Simulation summary

crystal & space group & functional & remark & mixing enthalpy with respect to C2/c BiSbO4 and C2/c BiVO4 [meV per atom] \\
\hline
Bi2VSbO8 & P-1 & DFT-PBE & doubtful: the cell and its end members may not have kept one structure & 8.789 \\